First-principles data

Compound & Symmetry & Case & Method & d$_{NN}$(P–S) at q = +3 [Å] & d$_{NN}$(P–S) at q = +2 [Å] & d$_{NN}$(P–S) at q = -1 [Å] \\
\hline
Ge$_{4}$Se$_{3}$S & No. 2 & P interstitial, ordered phase of the alloy & r²SCAN+rVV10 & 2.07 & 2.06 & 2.04 \\